Computed values

Crystal  Case  Theory  Remark  Ground-state Bader charge of Si [e]  net Bader charge of the core-ionized silicon atom, core-hole charge included [e]
bare (0001) β-Si$_{3}$N$_{4}$  surface Si atom (bonded to 3 N, and to N of the adsorbate; 0.4 Å below the adsorbate-free surface's top heavy atom) beside intact adsorbed N2, surface coverage 0.67 nm⁻²  r2SCAN on r2SCAN+rVV10 geometries  the surface is metastable, as it has a lower form  3.03  2.92